First-principles data

Q: What does SCAN give for niobium metal (Nb)?
A: The elastic constant C44 is 4.9 GPa and the elastic constant C66 is 4.9 GPa.
As measured, Nb (Im-3m) has a C44 of 28.2 GPa (bcc, single crystal, 298 K).